DFT results

CaMo<sub>6</sub>S<sub>8</sub> (R-3, #148), r2SCAN structure by LAK => product ρλ of resistivity and mean free path (constant mean free path, along a) 41.7 ×10⁻¹⁶ Ω m², product ρλ of resistivity and mean free path (constant mean free path, along c) 28.8 ×10⁻¹⁶ Ω m², product ρλ of resistivity and mean free path (constant mean free path, from the conductivity's mean over directions) 36.3 ×10⁻¹⁶ Ω m²